Calculated properties

Calculations on the Se knock-on in WSe2 (2H polytype, bonded to 3 W, 168-atom cell at 0 K, at r2SCAN+rVV10's lattice, kicked about 3° off [11-20], 47° from pointing at a bonded neighbour, on a line that passes 0.2 Å from the Se atom 3.3 Å ahead) with r2SCAN molecular dynamics yield a maximum kinetic energy of any atom other than the PKA at a recoil energy of 6.91 eV of 1.2 eV, a maximum kinetic energy of any atom other than the PKA at a recoil energy of 9.95 eV of 1.9 eV, a maximum kinetic energy of any atom other than the PKA at a recoil energy of 14.3 eV of 2.8 eV, a maximum kinetic energy of any atom other than the PKA at a recoil energy of 17.2 eV of 4.5 eV, a maximum kinetic energy of any atom other than the PKA at a recoil energy of 20.6 eV of 6.8 eV and a maximum kinetic energy of any atom other than the PKA at a recoil energy of 24.8 eV of 9.9 eV.
Calculations on a recoiling N atom in GaN (P63mc) (wurtzite structure, bonded to 4 Ga, 192-atom cell at 0 K, kicked along [0.19 0.81 -1 0.17], 14° from pointing at a bonded neighbour, on a line that passes 0.5 Å from the Ga atom 1.9 Å ahead) with r2SCAN molecular dynamics yield a maximum kinetic energy of any atom other than the PKA at a recoil energy of 11.9 eV of 3.7 eV, a maximum kinetic energy of any atom other than the PKA at a recoil energy of 14.3 eV of 4.5 eV, a maximum kinetic energy of any atom other than the PKA at a recoil energy of 17.2 eV of 5.6 eV, a maximum kinetic energy of any atom other than the PKA at a recoil energy of 18.8 eV of 6.1 eV and a maximum kinetic energy of any atom other than the PKA at a recoil energy of 20.6 eV of 6.8 eV.
Calculations on a recoiling Si atom in Si2N2O (sinoite structure, axes c < b < a, bonded to 3 N and 1 O, 200-atom cell at 0 K, kicked about 3° off [010], 31° from pointing at a bonded neighbour, on a line that passes 0.9 Å from the N atom 1.5 Å ahead) with r2SCAN molecular dynamics yield a maximum kinetic energy of any atom other than the PKA at a recoil energy of 11.9 eV of 2.9 eV, a maximum kinetic energy of any atom other than the PKA at a recoil energy of 17.2 eV of 4.3 eV, a maximum kinetic energy of any atom other than the PKA at a recoil energy of 20.6 eV of 5.1 eV, a maximum kinetic energy of any atom other than the PKA at a recoil energy of 24.8 eV of 6.2 eV, a maximum kinetic energy of any atom other than the PKA at a recoil energy of 29.7 eV of 7.3 eV and a maximum kinetic energy of any atom other than the PKA at a recoil energy of 35.7 eV of 8.5 eV.
Calculations on the Al knock-on in AlF3 (α-AlF3 structure, bonded to 6 F, 176-atom cell at 0 K, kicked about 3° off [10-10], 40° from pointing at a bonded neighbour, on a line that passes 1.1 Å from the F atom 1.4 Å ahead) with r2SCAN molecular dynamics yield a maximum kinetic energy of any atom other than the PKA at a recoil energy of 88.7 eV of 22.0 eV.
With r2SCAN molecular dynamics, we obtain for the Sb knock-on in Sb2Te3 (tetradymite structure, bonded to 6 Te, 140-atom cell at 0 K, at r2SCAN+rVV10's lattice, kicked about 3° off the line of one of its bonds, towards that neighbour, 3° from pointing at a bonded neighbour, 54° from the c axis, on a line that passes 0.1 Å from the Te atom 3.0 Å ahead) a maximum kinetic energy of any atom other than the PKA at a recoil energy of 6.91 eV of 5.4 eV, a maximum kinetic energy of any atom other than the PKA at a recoil energy of 8.29 eV of 6.6 eV, a maximum kinetic energy of any atom other than the PKA at a recoil energy of 9.95 eV of 8.1 eV, a maximum kinetic energy of any atom other than the PKA at a recoil energy of 11.9 eV of 9.9 eV, a maximum kinetic energy of any atom other than the PKA at a recoil energy of 13.1 eV of 10.9 eV and a maximum kinetic energy of any atom other than the PKA at a recoil energy of 14.3 eV of 12.1 eV.
With r2SCAN molecular dynamics, we obtain for a recoiling As atom in InGaAs2 (CuAu-ordered zinc blende structure, bonded to 2 Ga and 2 In, 144-atom cell at 0 K, kicked along [-1 0.89 0.53], 12° from pointing at a bonded neighbour, on a line that passes 0.5 Å from the Ga atom 2.4 Å ahead) a maximum kinetic energy of any atom other than the PKA at a recoil energy of 6.91 eV of 4.1 eV, a maximum kinetic energy of any atom other than the PKA at a recoil energy of 8.29 eV of 5.0 eV, a maximum kinetic energy of any atom other than the PKA at a recoil energy of 9.95 eV of 6.2 eV, a maximum kinetic energy of any atom other than the PKA at a recoil energy of 10.9 eV of 6.9 eV and a maximum kinetic energy of any atom other than the PKA at a recoil energy of 11.9 eV of 7.6 eV.